Computed values

Formula  Symmetry  Case  Functional  Lattice constant a [Å]  Lattice constant b [Å]  Lattice constant c [Å]  Density [g/cm³]  Mean distance to the nearest neighbour [Å]  Shortest distance from La to its first shell of neighbours [Å]
LaAlSeS  Pm  -1.6% biaxial strain in the (001) plane  HSE06  4.163  4.034  5.834  4.958  2.570  3.025